crystal, space group, system, theory, remark, substitution energy [eV]
Pd4Ag5Sn3, P3m1, "Cd substituting for Ag (site 2 of 5), 1 in 20", r2SCAN-L, doubtful: it includes the strain energy of another functional's geometry, -0.1
monoclinic In6N2P3As, Cm, "silicon-for-arsenic substitution (Si_As), 1 in 4", GGA-PBEsol, -, 1.5
rock-salt InSe, Fm-3m, "Gd substituting for In, 1 in 16", r²SCAN, doubtful: it includes the strain energy of another functional's geometry, -3.0
monoclinic Sr2MgPt2Sn3, Cm, "bismuth-for-tin substitution (Bi_Sn) (site 3 of 3), 1 in 12", WC, doubtful: it includes the strain energy of another functional's geometry, 0.5
La2PoH4, R-3m, "Sb substituting for Po, 1 in 4", PET-MAD-S 1.6 (machine-learned potential), -, 1.0
MoSi2-type Au2Al, I4/mmm, "iron-for-aluminum substitution (Fe_Al), 1 in 9", rev-vdW-DF2, doubtful: it includes the strain energy of another functional's geometry, 1.3
rhombohedral Zr8C5N3, R-3m, "sulfur-for-carbon substitution (S_C) (site 2 of 3), 1 in 10", GGA-PBEsol, -, -0.3
Heusler Co2FeSi, -, "zirconium-for-cobalt substitution (Zr_Co), 1 in 16", OFR2, doubtful: it includes the strain energy of another functional's geometry, 1.6
triclinic La6IrP2Se3, P-1, "tellurium-for-selenium substitution (Te_Se) (site 2 of 2), 1 in 9", SevenNet-0 (machine-learned potential), -, 0.8
HfSn3S2Se6, P2/m, "Te substituting for S, 1 in 4", rVV10, -, 0.8
monoclinic La3YPt8, Cm, "hafnium-for-lanthanum substitution (Hf_La) (next to 4 La and 12 Pt), 1 in 9", r²SCAN, -, 1.6
D022 NbAl3, I4/mmm, "Hf substituting for Al (site 1 of 2), 1 in 27", r²SCAN, -, 0.9
TaCoCuAl, F-43m, "Rh substituting for Co, 1 in 8", GGA-PBEsol, -, -0.5
D022 TiAl3, -, "cobalt-for-aluminum substitution (Co_Al) (site 1 of 2), 1 in 27", HSE, -, 0.7
monoclinic In3Ga3PAs5, Cm, "silicon-for-gallium substitution (Si_Ga) (site 2 of 3), 1 in 9", DFT-LDA, doubtful: it includes the strain energy of another functional's geometry, 1.0
Rh4SiP, R-3m, "S substituting for P, 1 in 4", r2SCAN+D3(BJ)-ATM, doubtful, 1.2
orthorhombic Ba5Au2Bi, Fmmm, "lanthanum-for-barium substitution (La_Ba) (14-fold site), 1 in 20", r²SCAN, doubtful: it includes the strain energy of another functional's geometry, 0.3
tetragonal WO3, P4/nmm, "gold-for-tungsten substitution (Au_W), 1 in 8", GGA-PBEsol, doubtful: two programs disagree under PBEsol, 11.8
rhombohedral MgZn6Te7, R3m, "aluminum-for-zinc substitution (Al_Zn) (site 5 of 6), 1 in 18", r²SCAN, doubtful, 1.4
beta-Al2TiO5, Cmcm, "iron-for-titanium substitution (Fe_Ti), 1 in 6", GGA-PBEsol, -, 6.2
Ag2S, Cmcm, "Pt substituting for Ag (6-fold site), 1 in 16", optB86b-vdW, doubtful: it includes the strain energy of another functional's geometry, 0.8
tetragonal Ti2Nb5Mo, I4/mmm, "tungsten-for-niobium substitution (W_Nb) (14-fold site), 1 in 20", SevenNet-l3i5 (machine-learned potential), -, -0.1
rhombohedral Ti2SbS, R3m, "arsenic-for-antimony substitution (As_Sb), 1 in 16", r²SCAN, -, -0.6
CaZn2P2, P-3m1, "Ge substituting for P, 1 in 12", GGA-PBEsol, -, 1.5